Simulation summary

| Compound | Case | Functional | Remark | Hf 4f7/2 XPS peak position on a binding-energy scale zeroed at the adsorbate-free surface's vacuum level and calibrated with one measured line [eV] |
|---|---|---|---|---|
| clean m-HfO2(001) | surface Hf atom (bonded to 5 O, and to O of the adsorbate; 0.8 Å below the adsorbate-free surface's top heavy atom) beside intact adsorbed MeOH, coverage 0.95 per nm² | r²SCAN ΔSCF on r²SCAN+rVV10 geometries | its lab check passed, but had no case like this; the surface is metastable, as it has a lower form; its calibration, in a metal, may not carry over; at best metastable, as a reacted form is lower; less sure for a transition metal in a compound | 22.23 |